First-principles data

Task: estimate the PBE0 result for Ba23Sr6BeO30 (space group #1).
Answer: mass density 5.72 g/cm^3

Q: What does DFT (r2SCAN) give for NaBe2BO4 (space group #121)?
A: The E_f is -2.49 eV per atom.

Q: What does DFT (r2SCAN) give for the neutral V_{Ca} defect in ordered Sr0.5Ca0.5Sn3 (space group #166) (Ca-rich)?
A: The defect formation enthalpy ΔH_f is 2.20 eV.

Task: estimate the r²SCAN+U result for Mn6In2O9 (space group #162).
Answer: volume 11.8 Å3/atom

Task: estimate the DFT (r2SCAN) result for Cu6IrO8 (space group #71).
Answer: calculated E_gap 0.00 eV

Q: What does r²SCAN, averaged at 300 K, over all directions give for corundum (Al2O3)?
A: The ⟨m_h*⟩ is 3.43 m0.

Q: What does DFT (r2SCAN) give for K2NiSnSe4 (space group #140)?
A: The magnetic moment per atom is 0.00 Bohr magnetons per atom.

Q: What does DFT (r2SCAN) give for the neutral V_{Cd} defect in Ca2Cd15Al2Si6O32 (space group #2) (Cd-rich)?
A: The defect formation enthalpy ΔH_f is 2.94 eV.

Task: estimate the r²SCAN+rVV10 result for HgSb2O6 (space group #162).
Answer: volume 13.1 Å3/atom

Task: estimate the r²SCAN+rVV10 result for K5Tl3O (100) (space group #71).
Answer: E_surf 0.28 J m-2

Q: What does DFT (r2SCAN) give for the (102) surface of BeGeAs2 (space group I-42d)?
A: The E_surf is 0.97 J m-2.

Task: estimate the DFT (r2SCAN) result for CsTa4WSi10N20 (space group #38) (remark: the magnetic order is undecided).
Answer: maximum local moment m_max 0.16 Bohr magnetons, saturation magnetization 0.00 T, modulus of the electron spin polarization P(E_F) 0.00 % and energy of the lowest non-ferromagnetic order relative to the ferromagnetic state -1 meV per magnetic atom